Computed values

At the r²SCAN level, Pt3Se4 in #227 shows a mean Bader basin volume (Pt) of 20.5 Å³ and a mean Bader basin volume (Se) of 21.1 Å³.
According to r²SCAN, MgAuZn3 in #11 has a mean Bader basin volume (Mg) of 6.4 Å³, a mean Bader basin volume (Au) of 27.0 Å³ and a mean Bader basin volume (Zn) of 16.5 Å³.
According to r2SCAN+rVV10, KLi2(OH)3 in P21/m has a mean Bader basin volume (K) of 18.3 Å³, a mean Bader basin volume (Li) of 2.9 Å³, a mean Bader basin volume (O) of 17.4 Å³ and a mean Bader basin volume (H) of 2.1 Å³.
At the r2SCAN+rVV10 level, KSrHgBi in F-43m shows a mean Bader basin volume (K) of 20.3 Å³, a mean Bader basin volume (Sr) of 22.2 Å³, a mean Bader basin volume (Hg) of 38.4 Å³ and a mean Bader basin volume (Bi) of 52.9 Å³.
According to r²SCAN, Y4NiAl in #11 has a mean Bader basin volume (Y) of 20.2 Å³, a mean Bader basin volume (Ni) of 32.0 Å³ and a mean Bader basin volume (Al) of 40.5 Å³.
At the r²SCAN level, Y2CoInC in #123 shows a mean Bader basin volume (Y) of 16.0 Å³, a mean Bader basin volume (Co) of 17.2 Å³, a mean Bader basin volume (In) of 33.1 Å³ and a mean Bader basin volume (C) of 14.8 Å³.
At the r2SCAN+U level, Li4MnSi2O7 in #9 shows a mean Bader basin volume (Li) of 3.1 Å³, a mean Bader basin volume (Mn) of 11.9 Å³, a mean Bader basin volume (Si) of 2.8 Å³ and a mean Bader basin volume (O) of 16.3 Å³.
According to r²SCAN, VCuSb in P4/nmm has a mean Bader basin volume (V) of 11.5 Å³, a mean Bader basin volume (Cu) of 14.2 Å³ and a mean Bader basin volume (Sb) of 24.3 Å³.